Within DFT (PBEsol), an isolated sheet of GeSe (germanium(II) selenide) (remark: without LO-TO splitting) is found to have a highest optical phonon frequency at Γ of 236 cm-1.
Within DFT (PBE), ZrSi (zirconium monosilicide) (Cmmm, orthorhombic) (remark: without LO-TO splitting) is found to have a highest optical phonon frequency at Γ of 318 cm-1.
Within DFT (r2SCAN), TiNiGe half-Heusler (remark: without LO-TO splitting) is found to have a highest optical phonon frequency at Γ of 290 cm-1.
ZnSnO2 (Imma, orthorhombic) was studied in SevenNet-0+D3(BJ) (machine-learned potential) (remark: without LO-TO splitting), where its highest optical phonon frequency at Γ equals 501 cm-1.